First-principles data

Calculations on an O vacancy holding two H in amorphous InGaZnO4 (cooled at 3 K/ps) with HISS (remark: a learned potential made the glass; not checked against measurements) yield a standard deviation over sites of the reaction energy per H of filling the vacancy from H2 gas (charge 0 when empty and 0 when filled, Fermi level at the conduction band minimum) of 0.27 eV and a standard deviation over sites of the reaction energy per H of filling the vacancy from H2 gas (charge +2 when empty and 0 when filled, Fermi level at the conduction band minimum) of 0.44 eV.
Calculations on an O vacancy occupied by two H in amorphous In-Ga-Zn oxide with In:Ga:Zn = 2:3:1 with DFT-r2SCAN (remark: a learned potential made the glass; not checked against measurements) yield a standard deviation over sites of the reaction energy per H of filling the vacancy from H2 gas (charge 0 when empty and 0 when filled, Fermi level at the conduction band minimum) of 0.17 eV and a standard deviation over sites of the reaction energy per H of filling the vacancy from H2 gas (charge +2 when empty and 0 when filled, Fermi level at the conduction band minimum) of 0.40 eV.